Calculated properties

LAK on r2SCAN geometries run on amorphous gallium-zinc oxide (2:1 Ga:Zn), Ga atom (bonded to 4 O; 3.80 Å from the defect) at an O vacancy holding two H (charge 0; as two H on metals; the missing O was bonded to 2 Ga and 2 Zn; nearest metals Ga at 2.2 Å, Ga at 2.4 Å, Zn at 2.5 Å, Zn at 2.6 Å and Ga at 3.6 Å) (remark: such values missed their lab check; a learned potential made the glass; the sign means little, as η is near 1) finished: ⁷¹Ga quadrupole coupling C_Q (eQV_zz/h) = -13.1 MHz